[DFT-PBEsol] polar orthorhombic (Pca21) HfO2 with Y on 12.5% of the cation sites and F on 6.25% of the anion sites, stress-free, one quasi-random Hf28Y4O60F4 cell: average low-frequency dielectric constant at constant strain = 21.3, static dielectric constant for E ∥ a (long axis), clamped cell = 19.4, clamped static relative permittivity along b = 22.5, εc at fixed strain (static, polar axis) = 22.0
[HSE06-D3//r2SCAN+rVV10] Ti(NMe2)4 adsorbed on AlN(0001), with NH2 on three in four of the top Al atoms and NH3 on the rest, adsorbed without dissociation, 1.00/nm² (remark: not checked against measurements; the slab has an unscreened polarization field): adsorption energy E_ads (negative = exothermic) = -0.76 eV
[rev-vdW-DF2] Al(C2H5)Cp adsorbed on Al/Co-terminated CoAl(110) (remark: this method missed its lab check): formation energy referenced to solid Al and gas-phase CH4 and H2 = 4.28 eV
[DFT-r2SCAN] interstitial H in amorphous In-Zn oxide (In:Zn = 5:1), charge -1, with H bonded to In at 1.89 Å, In at 1.98 Å, and 2.41 Å from the nearest O (remark: a learned potential made the glass; this method's wavenumbers just missed their lab check): highest-frequency H vibrational mode (harmonic) = 1269 cm^-1, Bader net charge on hydrogen = -0.42 e